Computed values

orthorhombic calcium bismuth telluride (Ca₉Bi₂Te₆) (space group Cmc2₁, No. 36) | r2SCAN+rVV10 | D_calc 4.54 g/cm^3 | energy relative to the most stable decomposition products 45 meV atom⁻¹ | cohesive energy E_c 3.99 eV atom⁻¹
Sr2CoRuO6 (space group C2/m) | r2SCAN | D_calc 6.00 g/cm^3 | energy relative to the most stable decomposition products 12 meV atom⁻¹ | cohesive energy E_c 5.24 eV atom⁻¹
cubic Hf-Mn compound HfMn (space group Pm3̄m, No. 221) | r2SCAN | D_calc 10.86 g/cm^3 | energy relative to the most stable decomposition products 142 meV atom⁻¹ | cohesive energy E_c 4.80 eV atom⁻¹ | DOS(E_F) 1.65 per eV per atom
Lu6Y5AgO18 (space group P-1) | r2SCAN | D_calc 7.28 g/cm^3 | energy relative to the most stable decomposition products 118 meV atom⁻¹ | cohesive energy E_c 6.80 eV atom⁻¹
TaAsO4 (space group Cc) | r2SCAN | D_calc 6.62 g/cm^3 | energy relative to the most stable decomposition products 34 meV atom⁻¹ | cohesive energy E_c 5.96 eV atom⁻¹
monoclinic praseodymium bromide (Pr₂Br₅) (space group P2₁/m, No. 11) | r2SCAN+rVV10 | D_calc 5.19 g/cm^3 | energy relative to the most stable decomposition products -13 meV atom⁻¹
orthorhombic niobium zinc nitride (Nb₂ZnN) (space group Cmcm, No. 63) | r2SCAN | D_calc 8.10 g/cm^3 | energy relative to the most stable decomposition products 128 meV atom⁻¹ | cohesive energy E_c 5.48 eV atom⁻¹ | DOS(E_F) 0.33 per eV per atom
monoclinic Ba₇Ge₄Te₅ (space group Pm, No. 6) | r2SCAN | D_calc 4.82 g/cm^3 | energy relative to the most stable decomposition products 116 meV atom⁻¹ | cohesive energy E_c 4.02 eV atom⁻¹
trigonal Cr₂FeC₆Sb₂Te₂ (space group P3̄m1, No. 164) | r2SCAN | D_calc 5.02 g/cm^3 | cohesive energy E_c 5.22 eV atom⁻¹ | DOS(E_F) 0.213 per eV per atom
Na (space group Fm-3m) | r2SCAN+rVV10 | D_calc 1.02 g/cm^3 | cohesive energy E_c 1.13 eV atom⁻¹ | DOS(E_F) 0.446 per eV per atom; vs experiment: Na (Im-3m): density = 970 kg/m³, or 0.97 g/cm³ (at STP), cohesive energy = 108.4 kJ/mol
triclinic copper iron sulfide (Cu₂Fe₃S₁₀) (space group P1, No. 1) | r2SCAN | D_calc 4.76 g/cm^3 | energy relative to the most stable decomposition products 50 meV atom⁻¹ | cohesive energy E_c 3.76 eV atom⁻¹ | DOS(E_F) 0.31 per eV per atom
orthorhombic calcium lanthanum copper silicide (CaLaCu₃Si) (space group Cmmm, No. 65) | r2SCAN | D_calc 5.33 g/cm^3 | energy relative to the most stable decomposition products 95 meV atom⁻¹ | cohesive energy E_c 4.02 eV atom⁻¹ | DOS(E_F) 0.53 per eV per atom
Sc2WAl3 (space group R-3m) | r2SCAN | D_calc 5.44 g/cm^3 | energy relative to the most stable decomposition products 27 meV atom⁻¹ | cohesive energy E_c 4.86 eV atom⁻¹ | DOS(E_F) 0.48 per eV per atom
monoclinic V₂(OH)₂C (space group C2/m, No. 12) | r2SCAN+D4 | D_calc 4.33 g/cm^3
tetragonal V-Re compound V₂Re (space group I4/mmm, No. 139) | BEEF-vdW | D_calc 11.57 g/cm^3 | energy relative to the most stable decomposition products -10 meV atom⁻¹ | DOS(E_F) 0.46 per eV per atom
orthorhombic La-Ni-Ga compound La₂NiGa₂ (space group Cmcm, No. 63) | r2SCAN | D_calc 6.79 g/cm^3 | energy relative to the most stable decomposition products 74 meV atom⁻¹ | cohesive energy E_c 4.21 eV atom⁻¹ | DOS(E_F) 0.61 per eV per atom